compound & space group & case & method & remark & formation energy [eV per atom] \\
\hline
As1 Br1 Zr1 & P3m1 & freestanding sheet, 1 layer & r2SCAN & doubtful: it includes the strain energy of another functional's geometry & -1.2 \\